Computed values

Within PBE0-D3(BJ)//ωB97X-D3(BJ), free-electron attachment to gas-phase B(OH2) producing the atomic boron anion and neutral H2O (remark: not checked against measurements; the neutral has a lower form) is found to have a thermochemical onset at 0 K of -0.11 eV.

wurtzite-type GaN with boron substituted on 16.7% of the cation sites ((0001) film under +2% biaxial strain, one quasirandom Ga40B8N48 supercell, lowest of the unconstrained polarization-reversal paths found, 48 f.u. reversed) was studied in HSE06 on r2SCAN+rVV10 geometries, where its theoretical bandgap energy (at the transition state) equals 3.40 eV.